First-principles data

Si vacancy with added H near the interface of nitrided SiO2 on 4H-SiC(11-20), 2.2 Å into the 4H-SiC from interface 1; HSE06 (remark: one site in one model; this method missed its lab check); Fermi level above the 4H-SiC VBM at which charge states -1 and -2 have equal formation energy 2.29 eV; Fermi level above the 4H-SiC VBM at which charge states -2 and -3 have equal formation energy 2.84 eV